compound	system	method	remark	result
α-cristobalite SiO2(101) with 4.9 Si-CH3 per nm²	C atom (in C5H8O2; bonded to H and 2 C) of reacted acetylacetone (enol) (turned into C6H11O2 (with CH3 from the slab, on Si)), coverage 0.61 per nm²	PBEsol ΔSCF on r²SCAN+rVV10 geometries	not checked against measurements; other products may be lower	ΔE_B(C 1s) relative to gas-phase acacH (C bonded to H and 2 C) -1.45 eV
Ru(0001), with a quarter layer of O in hcp hollows (2×2)	C atom (in C4H10Ga; bonded to 2 H, C and Ga; one of 2 alike) of reacted GaEt3 (split into C4H10Ga (on Ru) and C2H5 (on Ru)), coverage 0.99 per nm²	r²SCAN ΔSCF on r²SCAN+rVV10 geometries	not checked against measurements; other products may be lower	core-level C 1s binding-energy shift (relative to C bonded to 2 H, C and Ga in gaseous GaEt3, after adding the adsorbate-free surface's work function) -1.02 eV; initial-state part of the C 1s shift (relative to C bonded to 2 H, C and Ga in gaseous GaEt3, after adding the adsorbate-free surface's work function) 1.21 eV; final-state (screening) part of the C 1s shift (relative to C bonded to 2 H, C and Ga in gaseous GaEt3, after adding the adsorbate-free surface's work function) -2.23 eV